1. (111)-oriented Ge6Ir7Zr4 surface in Im-3m, no. 229: RPBE adsorption energy of intact N2 (RPBE) -0.31 eV
2. La4Ir2Cl in R-3m, (0001) surface: RPBE adsorption energy of intact N2 (RPBE) -0.17 eV
3. (111)-oriented DyGa3 surface in Pm-3m, no. 221: RPBE adsorption energy of intact N2 (RPBE) -0.28 eV
4. (0001)-oriented Ca2Rh3Zn surface in R-3m, no. 166: RPBE adsorption energy of intact N2 (RPBE) -0.56 eV
5. (11-20)-oriented Al3Co2Fe3 surface in R3m, no. 160: RPBE adsorption energy of intact N2 (RPBE) -0.51 eV
6. Fe4Pt in I4/m, (310) surface: RPBE adsorption energy of intact N2 (RPBE) -0.30 eV